Simulation summary

When Fe2TlAs2 (space group Cmcm) is calculated with r²SCAN, the computed smallest direct band-gap energy E_g,dir is 0.35 eV.
We ran r²SCAN on La2NH (space group R-3m) and found that its total magnetic moment per atom is 0.00 μ_B/atom.